First-principles data

We ran r2SCAN meta-GGA on amorphous MgAl$_{2}$O$_{4}$ with one added Co atom (q = +1, ensemble mean over amorphous models, lowest-energy site in each) (remark: a learned potential made the glass) and found that its Co Bader charge is 0.71 e and its net spin moment is 2 μ_B.